Relaxed structures from a DFT study of interstitial H near the interface of HfO2/SiO2 on Si(001) (model 2)

They can include metastable forms and reference structures, such as a clean host or a free molecule. Learned potentials proposed many of the starting structures, and made any amorphous part.

A periodic cell (H5Hf33O130Si122, charge -1), relaxed in r2SCAN:
290
Lattice="10.8885 0 0 0 10.8885 0 -0.2638 -0.329 39.0348" pbc="T T T"
O 7.93 7.946 0.208
O 2.718 8.06 0.278
O 2.656 2.537 0.364
Si 9.002 9.141 0.545
Si 7.349 1.597 0.614
Si 1.628 6.882 0.599
Si 1.558 1.392 0.745
Si 8.962 3.413 0.704
Si 6.809 6.845 0.674
Si 3.829 9.175 0.742
Si 3.738 3.684 0.773
Si 10.757 8.005 1.739
Si 5.456 2.499 1.839
Si 8.012 5.208 1.9
Si 10.756 2.514 1.954
Si 2.612 5.29 2.05
Si 8.083 10.735 2.029
Si 5.353 8.013 2.08
Si 2.661 10.708 2.053
Si 9.444 6.615 3.196
Si 4.085 1.19 3.311
Si 1.198 3.926 3.332
Si 6.681 3.891 3.315
Si 1.202 9.318 3.265
Si 9.503 1.129 3.382
Si 4.005 6.608 3.397
Si 6.687 9.417 3.393
Si 2.652 2.561 4.629
Si 8.099 7.985 4.625
Si 8.083 2.533 4.658
Si 5.353 5.233 4.721
Si 10.751 5.296 4.673
Si 2.588 7.988 4.661
Si 10.828 10.662 4.726
Si 5.339 10.738 4.761
Si 1.314 1.179 6.016
Si 9.416 3.91 6.034
Si 1.25 6.631 6.036
Si 6.733 6.628 6.016
Si 3.948 9.345 6.047
Si 6.73 1.206 6.066
Si 3.975 3.898 6.066
Si 9.433 9.322 6.055
Si 10.816 2.542 7.361
Si 5.367 2.559 7.421
Si 2.614 5.28 7.402
Si 8.068 5.274 7.399
Si 5.342 7.976 7.374
Si 10.797 7.976 7.416
Si 2.624 10.715 7.42
Si 8.073 10.708 7.404
Si 9.448 1.195 8.741
Si 1.261 3.908 8.75
Si 6.703 9.331 8.745
Si 4.007 1.181 8.753
Si 6.72 3.935 8.788
Si 3.982 6.637 8.772
Si 9.428 6.621 8.766
Si 1.258 9.349 8.777
Si 2.653 2.56 10.085
Si 8.129 2.586 10.125
Si 5.346 5.288 10.144
Si 10.774 5.254 10.116
Si 8.066 7.98 10.12
Si 5.354 10.696 10.098
Si 10.75 10.688 10.113
Si 2.63 8.007 10.153
Si 1.257 1.186 11.372
Si 6.754 1.174 11.395
Si 4.004 3.899 11.489
Si 1.22 6.623 11.466
Si 6.721 6.64 11.512
Si 9.389 9.336 11.518
Si 4.012 9.376 11.515
Si 9.463 3.943 11.568
Si 0.013 2.521 12.816
Si 5.434 2.499 12.771
Si 2.595 5.274 12.798
Si 8.027 10.745 12.848
Si 2.581 10.777 12.771
Si 8.044 5.298 12.941
Si 10.733 7.946 12.873
Si 5.411 8.04 12.885
Si 9.482 1.19 14.126
Si 3.96 1.258 14.105
Si 3.991 6.631 14.111
Si 1.254 9.367 14.104
Si 1.36 3.855 14.239
Si 6.715 3.817 14.252
Si 6.656 9.491 14.335
Si 9.338 6.697 14.381
Si 4.948 4.903 15.334
Si 3.377 3.124 15.443
Si 10.537 4.935 15.401
Si 2.793 8.176 15.387
Si 10.645 10.547 15.45
Si 8.367 2.665 15.557
Si 4.865 10.553 15.563
Si 8.27 8.474 15.713
O 9.415 3.866 15.915
O 3.863 9.302 15.916
O 9.525 9.478 16.023
H 0.41 0.297 16.625
O 0.461 5.328 16.733
O 2.057 7.482 16.654
H 5.252 5.252 16.75
O 8.038 1.895 16.95
O 5.035 0.418 17.004
O 3.779 2.721 17.009
O 7.541 8.338 17.186
Si 1.181 6.478 17.557
Si 4.634 1.7 17.936
O -0.004 7.333 18.232
Si 7.597 1.473 18.462
O 7.537 10.725 18.508
O 6.075 2.091 18.607
O 2.153 5.651 18.555
Si 7.569 9.113 18.628
O 3.869 7.491 19.096
O 3.579 1.515 19.175
O 8.912 8.655 19.402
O 4.204 10.01 19.431
O 6.327 8.528 19.516
O 8.642 2.048 19.556
Si 10.334 7.91 19.633
Si 3.075 6.227 19.741
Si 4.756 8.575 19.91
Si 3.631 0.355 20.278
O 4.201 5.223 20.27
O 0.581 8.788 20.299
O 10.453 3.844 20.568
O 9.935 6.616 20.589
Si 9.645 2.436 20.824
O 6.803 5.818 20.813
O 2.015 6.593 20.935
O 2.213 -0.102 20.958
O 10.729 1.186 20.998
Si 5.425 5.153 21.331
O 4.566 0.718 21.527
O 4.259 8.401 21.457
O 5.555 3.599 21.703
O 6.966 10.473 21.699
Hf 8.268 6.714 21.779
Hf 1.934 8.537 21.77
Si 1.003 0.572 21.936
Hf 0.257 5.267 21.857
O 8.769 2.486 22.192
O 9.118 8.652 22.21
Si 5.704 0.242 22.532
O 6.843 7.994 22.691
Si 7.734 9.394 22.656
O 0.653 10.047 22.7
O 5.086 5.812 22.826
O 1.671 1.601 22.934
O 9.24 5.462 22.876
O 0.024 3.704 23.046
O 0.569 7.401 22.995
O 2.042 5.065 23.143
O 6.134 1.512 23.45
Hf 5.428 3.516 23.649
O 2.925 8.242 23.56
Hf 4.93 7.748 23.672
O 5.423 10.016 23.709
Hf 9.151 3.354 23.95
O 8.226 10.147 24
Hf 1.649 3.225 24.13
Hf 10.351 8.923 24.091
O 3.693 2.768 24.288
O 7.23 4.01 24.264
Hf 1.947 6.607 24.503
O 8.935 7.789 25.023
Hf 6.742 0.389 25.225
O -0.092 2.449 25.226
O 3.815 6.569 25.186
O 8.299 1.883 25.274
O 0.625 5.265 25.34
O 6.148 7.527 25.332
O 0.112 10.308 25.438
O 0.647 7.869 25.637
O 5.223 4.356 25.821
O 9.099 4.519 25.924
O 5.86 1.948 26.111
O 2.094 3.423 26.128
Hf 9.961 6.38 26.148
Hf 9.834 0.866 26.323
Hf 3.921 2.65 26.411
Hf 7.18 3.622 26.393
O 5.751 10.037 26.456
O 8.248 10.472 26.517
Hf 7.442 8.562 26.562
Hf 5.147 6.257 26.774
Hf 0.257 3.744 27.031
O 3.296 0.864 27.144
Hf 1.252 9.513 27.205
O 3.111 8.711 27.307
O 6.835 5.239 27.527
O 8.92 7.534 27.535
O 9.746 2.385 27.685
O 0.077 0.095 27.897
O -0.134 5.594 27.871
O 6.163 7.763 27.909
O 3.779 6.102 28.227
Hf 4.538 10.039 28.159
O 7.265 2.804 28.283
O 3.917 3.364 28.277
O 1.152 2.665 28.463
O 0.734 8.1 28.514
Hf 2.834 1.706 29.133
O 6.475 10.029 29.106
O 2.372 10.26 29.175
O 4.672 0.833 29.31
Hf 9.914 7.135 29.33
Hf 2.706 7.63 29.261
O 8.632 0.647 29.486
Hf 6.653 1.25 29.501
Hf 10.482 1.434 29.489
Hf 7.173 4.475 29.545
O 8.889 5.424 29.735
O 4.397 8.571 29.712
Hf 4.101 4.657 29.944
O 5.9 5.966 29.967
Hf 6.333 8.059 30.015
O 8.484 8.353 30.162
O 5.679 3.13 30.259
O 1.449 1.266 30.547
O 2.717 5.987 30.505
O 2.867 3.228 30.641
O 10.491 10.459 30.804
O 10.381 2.864 30.957
O -0.154 6.435 31.007
O 1.839 8.245 31.062
Hf 1.628 10.226 31.239
Hf 8.509 10.307 31.206
O 7.166 1.146 31.402
O 7.813 3.865 31.416
Hf 9.714 4.686 31.566
O 6.695 9.305 31.703
Hf 1.532 2.71 32.085
O 4.907 4.653 32.112
O 3.406 10.498 32.051
Hf 1.562 6.521 32.229
Hf 6.167 2.813 32.32
O 5.563 7.301 32.372
O 0.846 4.567 32.467
H 3.138 2.407 32.902
O 1.078 0.656 32.956
Si 4.778 5.982 33.044
O 5.208 1.274 33.117
Si 6.175 8.656 33.105
O 8.842 10.342 33.197
O 9.067 5.35 33.315
O 3.249 6.366 33.276
Si 4.244 0.036 33.362
O 0.596 7.586 33.595
O 5.09 9.588 33.832
O 6.615 3.424 34.142
O 7.427 8.385 34.11
Si 1.671 0.908 34.439
O 5.593 5.838 34.426
O 1.4 2.568 34.484
Si 8.547 9.517 34.548
O 3.172 0.353 34.583
Si 9.219 5.18 34.894
Si 0.039 7.656 35.087
O 10.085 3.826 35.19
Si 6.386 4.63 35.153
O 9.92 8.925 35.201
Si 0.71 3.53 35.628
O 10.031 6.397 35.555
O 0.816 0.337 35.7
O 7.824 5.116 35.704
O 1.583 4.862 35.812
O 7.869 10.345 35.799
O 1.326 7.544 36.116
O 5.453 4.301 36.44
Si 1.888 6.155 36.748
Si 0.236 1.063 37.023
O 0.689 2.624 36.976
O 3.503 6.175 36.965
O 9.519 1.009 37.097
Si 8.331 -0.077 37.266
Si 4.653 5.17 37.523
O 7.111 0.632 38.107
O 1.106 5.884 38.169
O 8.956 9.586 38.16
O 0.826 0.384 38.371
H 9.079 3.477 38.357
O 3.933 4.06 38.438
O 5.718 6.026 38.402
H 4.194 9.442 38.571

A periodic cell (H5Hf33O130Si122, charge -1), relaxed in r2SCAN:
290
Lattice="10.8885 0 0 0 10.8885 0 -0.2638 -0.329 39.0348" pbc="T T T"
O 7.96 7.958 0.168
O 2.745 8.054 0.228
O 2.682 2.563 0.323
Si 9.029 9.148 0.527
Si 7.359 1.603 0.619
Si 6.843 6.837 0.599
Si 1.674 6.861 0.556
Si 1.586 1.415 0.697
Si 8.979 3.416 0.687
Si 3.777 3.699 0.738
Si 3.854 9.171 0.7
Si 10.79 7.993 1.694
Si 5.471 2.505 1.829
Si 10.781 2.516 1.926
Si 8.031 5.216 1.869
Si 2.646 5.289 2.03
Si 5.382 7.999 2.024
Si 2.681 10.712 2.001
Si 8.105 10.733 2.018
Si 9.468 6.616 3.163
Si 1.228 9.318 3.224
Si 4.099 1.186 3.283
Si 1.223 3.926 3.306
Si 6.704 3.901 3.294
Si 9.53 1.131 3.36
Si 4.037 6.613 3.368
Si 6.703 9.404 3.36
Si 8.107 2.537 4.634
Si 2.671 2.557 4.607
Si 10.773 5.296 4.645
Si 2.614 7.992 4.628
Si 8.121 7.982 4.597
Si 5.375 5.237 4.702
Si 5.356 10.731 4.73
Si 10.854 10.658 4.697
Si 1.334 1.176 5.995
Si 6.749 1.204 6.035
Si 3.995 3.897 6.042
Si 9.439 3.912 6.012
Si 1.273 6.634 6.006
Si 6.757 6.629 5.996
Si 3.968 9.345 6.026
Si 9.454 9.322 6.029
Si 10.836 2.54 7.34
Si 5.388 2.556 7.397
Si 2.633 5.281 7.378
Si 8.089 5.273 7.381
Si 5.363 7.976 7.354
Si 10.818 7.976 7.392
Si 2.645 10.714 7.401
Si 8.092 10.708 7.378
Si 4.027 1.181 8.734
Si 9.465 1.195 8.721
Si 1.281 3.908 8.729
Si 9.449 6.622 8.747
Si 6.722 9.332 8.725
Si 6.74 3.933 8.768
Si 4.001 6.637 8.752
Si 1.276 9.348 8.758
Si 2.671 2.56 10.069
Si 8.147 2.585 10.108
Si 5.364 5.286 10.126
Si 10.793 5.253 10.098
Si 2.648 8.006 10.135
Si 8.084 7.981 10.103
Si 5.373 10.696 10.081
Si 10.768 10.688 10.096
Si 1.274 1.187 11.359
Si 6.772 1.174 11.381
Si 4.023 3.899 11.475
Si 1.237 6.622 11.451
Si 6.738 6.64 11.497
Si 9.407 9.337 11.503
Si 4.029 9.376 11.499
Si 9.481 3.943 11.552
Si 0.029 2.522 12.805
Si 5.452 2.498 12.758
Si 2.613 5.274 12.785
Si 8.044 10.745 12.837
Si 2.598 10.776 12.758
Si 8.061 5.297 12.927
Si 10.749 7.946 12.859
Si 5.427 8.039 12.873
Si 9.498 1.191 14.118
Si 3.976 1.258 14.094
Si 4.006 6.631 14.102
Si 1.27 9.365 14.093
Si 6.734 3.816 14.241
Si 1.377 3.858 14.23
Si 6.671 9.492 14.325
Si 9.353 6.698 14.37
Si 4.965 4.901 15.322
Si 3.393 3.123 15.432
Si 10.554 4.941 15.394
Si 2.807 8.176 15.382
Si 10.661 10.546 15.439
Si 8.385 2.667 15.552
Si 4.88 10.553 15.556
Si 8.283 8.477 15.709
O 9.434 3.868 15.908
O 3.877 9.302 15.909
O 9.54 9.479 16.016
H 0.428 0.295 16.613
H 5.269 5.25 16.739
O 0.469 5.343 16.73
O 2.073 7.488 16.657
O 5.049 0.416 17.001
O 8.059 1.904 16.953
O 3.791 2.72 17
O 7.556 8.347 17.186
Si 1.192 6.487 17.559
Si 4.646 1.7 17.929
O 0.012 7.344 18.241
O 7.556 -0.156 18.512
Si 7.611 1.481 18.462
O 6.086 2.093 18.602
O 2.157 5.657 18.564
Si 7.578 9.12 18.629
O 3.882 7.484 19.109
O 3.592 1.52 19.171
O 8.913 8.651 19.413
O 4.191 10.009 19.434
O 6.33 8.544 19.518
O 8.647 2.057 19.567
Si 10.342 7.916 19.641
Si 3.078 6.228 19.754
Si 4.758 8.581 19.916
Si 3.633 0.363 20.277
O 4.195 5.22 20.295
O 0.582 8.798 20.314
O 10.457 3.851 20.589
O 9.941 6.624 20.6
Si 9.643 2.445 20.839
O 6.795 5.819 20.837
O 2.017 6.602 20.946
O 2.215 -0.081 20.969
O 10.726 1.195 21.023
Si 5.415 5.157 21.36
O 4.573 0.722 21.526
O 4.26 8.415 21.464
O 5.544 3.605 21.743
O 6.972 10.484 21.718
Hf 8.267 6.727 21.781
Hf 1.941 8.547 21.778
Hf 0.256 5.277 21.874
Si 1.008 0.587 21.954
O 8.762 2.502 22.205
O 9.121 8.667 22.233
Si 5.702 0.248 22.541
O 6.843 8.003 22.7
Si 7.733 9.402 22.678
O 0.665 10.058 22.718
O 5.077 5.828 22.848
O 9.23 5.476 22.884
O 1.669 1.62 22.954
O 0.572 7.408 23.009
O 0.014 3.724 23.075
O 2.041 5.071 23.162
O 6.123 1.518 23.462
O 2.927 8.247 23.571
Hf 5.424 3.51 23.686
Hf 4.931 7.759 23.686
O 5.415 10.025 23.72
Hf 9.134 3.37 23.965
O 8.208 10.147 24.032
Hf 10.36 8.924 24.099
Hf 1.636 3.237 24.161
O 3.68 2.797 24.338
O 7.217 4.033 24.3
Hf 1.956 6.613 24.518
O 8.943 7.79 25.027
Hf 6.722 0.403 25.247
O -0.106 2.455 25.238
O 3.819 6.583 25.212
O 8.286 1.892 25.286
O 6.15 7.547 25.343
O 0.639 5.269 25.367
O 0.106 10.31 25.459
O 0.653 7.874 25.653
O 5.211 4.374 25.889
O 9.108 4.523 25.944
O 5.838 1.978 26.099
O 2.069 3.404 26.174
Hf 9.966 6.389 26.166
Hf 9.821 0.876 26.315
Hf 7.182 3.632 26.436
Hf 3.916 2.702 26.461
O 5.739 10.063 26.485
O 8.239 10.49 26.54
Hf 7.459 8.577 26.557
Hf 5.159 6.286 26.803
Hf 0.236 3.758 27.06
O 3.31 0.907 27.211
Hf 1.24 9.505 27.224
O 3.104 8.739 27.313
O 6.863 5.279 27.529
O 8.938 7.566 27.537
O 9.716 2.383 27.696
O 0.049 0.107 27.918
O -0.144 5.602 27.891
O 6.186 7.804 27.919
Hf 4.529 10.077 28.191
O 7.203 2.821 28.32
O 3.788 6.117 28.251
O 3.861 3.383 28.361
O 1.109 2.733 28.545
O 0.733 8.095 28.528
Hf 2.816 1.733 29.172
O 6.441 10.087 29.163
O 2.333 10.246 29.182
Hf 2.705 7.616 29.267
O 4.614 0.837 29.416
Hf 9.896 7.162 29.36
Hf 10.447 1.418 29.475
O 8.576 0.762 29.608
Hf 7.154 4.504 29.569
Hf 6.577 1.317 29.655
O 8.876 5.46 29.749
O 4.381 8.583 29.711
Hf 4.098 4.666 30.033
O 5.884 6.01 29.972
Hf 6.333 8.098 30.012
O 8.471 8.389 30.154
O 5.665 3.169 30.319
O 1.401 1.255 30.527
O 2.673 5.964 30.521
O 2.89 3.167 30.847
O 10.453 10.454 30.788
O -0.17 6.464 31.037
O 10.435 2.865 31.067
O 1.827 8.22 31.071
Hf 1.582 10.191 31.187
Hf 8.469 10.351 31.275
O 7.815 3.884 31.391
O 7.067 1.128 31.554
Hf 9.66 4.749 31.615
O 6.717 9.286 31.726
Hf 1.331 2.713 32.04
O 4.902 4.762 32.064
O 3.332 10.403 32.066
Hf 1.558 6.526 32.273
Hf 6.085 2.934 32.512
O 0.814 4.588 32.499
O 5.441 7.4 32.454
O 1.068 0.696 32.91
O 4.807 1.476 32.972
Si 4.78 6.014 33.112
Si 6.162 8.706 33.143
O 8.883 10.312 33.235
Si 4.161 0.065 33.327
O 9.043 5.482 33.308
O 3.228 6.321 33.359
O 0.562 7.556 33.629
O 5.176 9.779 33.832
O 7.257 3.288 34.06
H 5.091 3.604 34.16
O 7.393 8.41 34.156
Si 1.613 0.891 34.418
O 1.53 2.587 34.367
O 5.762 5.792 34.359
O 3.096 0.316 34.572
Si 8.553 9.499 34.59
Si 9.149 5.138 34.882
O 10.141 3.812 35.001
Si 6.369 4.365 34.983
Si 0.006 7.584 35.129
O 9.895 8.862 35.254
Si 0.75 3.562 35.501
O 0.69 0.381 35.633
O 10.011 6.316 35.594
O 1.629 4.873 35.72
O 7.775 5.01 35.688
O 7.895 10.376 35.812
O 1.325 7.508 36.125
O 5.505 4.178 36.392
Si 1.958 6.125 36.707
O 0.708 2.663 36.853
O 3.578 6.127 36.877
Si 0.201 1.129 36.989
O 9.492 1.083 37.13
Si 8.335 -0.041 37.281
Si 4.744 5.117 37.431
O 7.095 0.634 38.114
O 1.203 5.818 38.138
O 8.99 9.629 38.161
O 0.851 0.446 38.303
H 9.087 3.484 38.34
O 5.792 6.008 38.31
O 3.997 4.079 38.421
H 4.219 9.441 38.53

A periodic cell (H5Hf33O130Si122, charge -1), relaxed in r2SCAN:
290
Lattice="10.8885 0 0 0 10.8885 0 -0.2638 -0.329 39.0348" pbc="T T T"
O 7.928 8.021 0.234
O 2.724 8.082 0.291
O 2.64 2.606 0.363
Si 7.34 1.653 0.605
Si 1.623 6.912 0.598
Si 9.007 9.212 0.557
Si 1.547 1.451 0.729
Si 8.95 3.472 0.704
Si 6.802 6.94 0.726
Si 3.71 3.751 0.813
Si 3.824 9.211 0.753
Si 10.755 8.053 1.737
Si 5.444 2.551 1.836
Si 8 5.265 1.905
Si 10.743 2.565 1.953
Si 2.646 10.759 2.039
Si 8.071 10.798 2.036
Si 2.583 5.341 2.091
Si 5.341 8.083 2.13
Si 9.435 6.668 3.199
Si 4.071 1.239 3.306
Si 6.669 3.941 3.318
Si 1.196 9.368 3.264
Si 9.493 1.184 3.388
Si 1.172 3.969 3.353
Si 3.991 6.66 3.421
Si 6.683 9.487 3.418
Si 2.638 2.604 4.635
Si 8.091 8.036 4.633
Si 8.071 2.584 4.665
Si 5.342 5.277 4.731
Si 10.73 5.345 4.686
Si 2.575 8.041 4.674
Si 10.816 10.708 4.726
Si 5.322 10.799 4.773
Si 1.303 1.22 6.022
Si 9.4 3.957 6.046
Si 1.237 6.676 6.043
Si 6.724 6.673 6.021
Si 6.719 1.259 6.075
Si 3.963 3.939 6.072
Si 3.939 9.394 6.057
Si 9.426 9.368 6.062
Si 5.356 2.604 7.432
Si 10.805 2.583 7.365
Si 2.602 5.322 7.407
Si 8.054 5.318 7.41
Si 5.332 8.019 7.379
Si 10.786 8.018 7.424
Si 2.612 10.758 7.429
Si 8.061 10.752 7.408
Si 9.438 1.234 8.745
Si 3.998 1.221 8.761
Si 1.252 3.946 8.755
Si 6.709 3.976 8.798
Si 3.973 6.677 8.777
Si 9.418 6.661 8.773
Si 1.248 9.386 8.784
Si 6.694 9.371 8.75
Si 2.642 2.597 10.091
Si 8.118 2.622 10.13
Si 10.764 5.29 10.121
Si 8.055 8.017 10.126
Si 5.344 10.732 10.104
Si 10.739 10.723 10.117
Si 5.333 5.326 10.152
Si 2.621 8.043 10.159
Si 1.249 1.216 11.374
Si 6.745 1.208 11.4
Si 3.995 3.933 11.495
Si 1.212 6.656 11.471
Si 6.711 6.674 11.518
Si 4.003 9.409 11.521
Si 9.381 9.37 11.523
Si 9.455 3.975 11.572
Si 2.571 -0.081 12.777
Si 0.004 2.548 12.815
Si 5.425 2.532 12.775
Si 2.585 5.304 12.805
Si 8.033 5.326 12.944
Si 10.726 7.978 12.877
Si 5.401 8.069 12.89
Si 8.018 10.776 12.852
Si 9.476 1.217 14.128
Si 3.954 1.285 14.109
Si 3.982 6.659 14.117
Si 1.248 9.394 14.113
Si 1.354 3.874 14.239
Si 6.707 3.845 14.259
Si 6.652 9.514 14.337
Si 9.335 6.72 14.38
Si 4.939 4.931 15.34
Si 10.529 4.953 15.395
Si 2.786 8.202 15.396
Si 3.374 3.148 15.452
Si 10.635 10.573 15.455
Si 8.359 2.688 15.559
Si 4.863 10.575 15.56
Si 8.267 8.492 15.711
O 9.405 3.89 15.923
O 3.858 9.328 15.92
O 9.519 9.5 16.024
H 0.395 0.325 16.631
O 0.473 5.342 16.715
O 2.054 7.508 16.668
H 5.243 5.282 16.756
O 8.03 1.904 16.946
O 5.043 0.441 16.998
O 3.784 2.744 17.016
O 7.543 8.34 17.183
Si 1.183 6.485 17.555
Si 4.638 1.714 17.937
O -0.013 7.322 18.231
Si 7.597 1.471 18.458
O 2.155 5.643 18.542
O 7.537 10.723 18.503
O 6.078 2.095 18.616
Si 7.57 9.11 18.627
O 3.881 7.464 19.081
O 3.58 1.512 19.171
O 8.908 8.644 19.405
O 4.189 9.994 19.392
O 8.653 2.035 19.546
O 6.323 8.522 19.508
Si 10.328 7.892 19.637
Si 3.085 6.203 19.73
Si 4.749 8.567 19.887
Si 3.63 0.335 20.256
O 4.21 5.196 20.255
O 0.583 8.762 20.3
O 10.464 3.824 20.559
O 9.932 6.589 20.585
Si 9.653 2.418 20.815
O 6.811 5.751 20.828
O 2.216 -0.118 20.943
O 2.029 6.57 20.927
O 10.733 1.166 20.998
Si 5.411 5.123 21.345
O 4.244 8.411 21.433
O 4.578 0.679 21.501
O 5.507 3.57 21.733
O 6.98 10.433 21.677
Hf 8.27 6.669 21.779
Hf 1.951 8.516 21.757
Si 1.012 0.552 21.931
Hf 0.27 5.239 21.854
O 8.767 2.47 22.177
O 9.129 8.616 22.201
Si 5.713 0.195 22.503
Si 7.744 9.357 22.64
O 6.849 7.962 22.67
O 0.665 10.023 22.691
O 5.067 5.826 22.808
O 1.683 1.578 22.931
O 9.255 5.427 22.879
O 0.036 3.668 23.036
O 0.579 7.366 22.984
O 2.056 5.028 23.131
O 6.151 1.464 23.419
O 2.929 8.212 23.552
Hf 5.433 3.423 23.672
Hf 4.937 7.724 23.665
O 5.427 9.982 23.689
Hf 9.157 3.331 23.936
O 8.222 10.109 23.989
Hf 1.658 3.197 24.138
Hf 10.365 8.882 24.065
O 3.686 2.73 24.325
O 7.23 3.988 24.254
Hf 1.966 6.571 24.489
O 8.948 7.743 24.986
Hf 6.738 0.352 25.21
O -0.075 2.413 25.22
O 3.825 6.543 25.185
O 8.306 1.847 25.252
O 0.639 5.219 25.314
O 6.161 7.499 25.311
O 0.112 10.262 25.425
O 0.659 7.827 25.628
O 5.222 4.324 25.847
O 9.116 4.471 25.911
O 5.845 1.937 26.036
Hf 9.97 6.334 26.113
O 2.104 3.402 26.151
Hf 9.837 0.829 26.287
Hf 7.193 3.59 26.382
O 5.747 10.012 26.445
Hf 3.929 2.661 26.466
Hf 7.46 8.526 26.53
O 8.249 10.441 26.501
Hf 5.157 6.225 26.773
Hf 0.268 3.708 27.035
O 3.325 0.862 27.18
Hf 1.244 9.436 27.187
O 3.107 8.682 27.28
O 6.873 5.22 27.497
O 8.948 7.506 27.49
O 9.752 2.335 27.669
O -0.113 5.562 27.839
O 0.072 0.047 27.878
O 6.19 7.727 27.88
Hf 4.53 10.003 28.149
O 7.23 2.752 28.25
O 3.799 6.062 28.213
O 3.914 3.315 28.383
O 1.156 2.66 28.5
O 0.755 8.035 28.507
O 6.462 9.989 29.089
Hf 2.845 1.665 29.164
Hf 2.728 7.52 29.232
O 2.362 10.218 29.159
Hf 9.915 7.081 29.296
O 4.649 0.76 29.358
Hf 10.477 1.352 29.436
O 8.622 0.657 29.512
Hf 6.614 1.212 29.534
Hf 7.17 4.431 29.508
O 8.918 5.36 29.675
O 4.391 8.51 29.678
O 5.912 5.93 29.965
Hf 6.343 8.015 29.969
Hf 4.152 4.557 30.146
O 8.486 8.305 30.09
O 5.755 3.063 30.321
O 1.411 1.202 30.513
O 2.699 5.888 30.512
O 10.491 10.39 30.762
O 2.912 3.078 30.864
O 10.466 2.836 30.989
O -0.177 6.42 31.005
O 1.857 8.166 31.036
Hf 1.618 10.138 31.16
Hf 8.505 10.236 31.205
O 7.85 3.878 31.347
O 7.1 0.914 31.409
Hf 9.694 4.692 31.566
O 6.748 9.161 31.691
Hf 1.327 2.659 32.022
O 3.35 10.398 32.043
O 4.886 4.706 32.133
Hf 1.547 6.496 32.236
Hf 6.489 2.664 32.478
O 0.808 4.545 32.482
O 5.445 7.322 32.475
O 1.095 0.691 32.924
O 4.948 1.414 32.908
Si 4.726 5.974 33.125
Si 6.169 8.642 33.122
H 8.156 2.229 33.211
O 8.872 10.225 33.178
Si 4.225 0.061 33.281
O 9.015 5.399 33.272
O 3.177 6.307 33.355
O 0.543 7.558 33.582
O 5.185 9.726 33.787
O 7.384 8.366 34.169
O 6.239 3.33 34.315
Si 1.673 0.895 34.421
O 1.573 2.594 34.388
O 3.168 0.348 34.535
O 5.555 5.842 34.507
Si 8.53 9.487 34.566
Si 9.212 5.129 34.835
O 10.181 3.816 35.023
Si -0.006 7.618 35.08
Si 6.305 4.6 35.232
O 9.886 8.885 35.241
Si 0.793 3.559 35.521
O 10.001 6.342 35.541
O 7.832 4.962 35.643
O 0.781 0.373 35.658
O 1.632 4.894 35.782
O 7.883 10.373 35.795
O 1.282 7.551 36.106
O 5.484 4.391 36.61
Si 1.885 6.186 36.741
O 0.73 2.658 36.869
Si 0.227 1.121 36.988
O 3.493 6.264 36.962
O 9.514 1.074 37.081
Si 8.333 -0.023 37.257
Si 4.625 5.293 37.601
O 7.112 0.686 38.099
O 1.113 5.905 38.167
O 8.965 9.656 38.171
O 0.83 0.463 38.339
H 9.077 3.535 38.36
O 3.866 4.211 38.516
O 5.652 6.189 38.473
H 4.198 9.464 38.58
